{"formula": "bare Al(111) surface", "case": "ordered monolayer of the alkyne C20H38 (R-C≡CH → RCC* + ½ H2, R = octadecyl), 3.63 molecules per square nanometre, with 1 in the computational cell", "xc": "r2SCAN+rVV10 on rev-vdW-DF2 geometries", "remark": "not checked against measurements", "work function of the bare surface [eV]": 4.17}
{"formula": "bare Ir(111) surface", "case": "ordered monolayer of the carboxylic acid C13H26O2 (R-COOH → RCOO* + ½ H2, R = dodecyl), 4.49 molecules per square nanometre, with 2 in the computational cell", "xc": "r2SCAN+rVV10 on rev-vdW-DF2 geometries", "remark": "not checked against measurements", "work function of the bare surface [eV]": 5.64}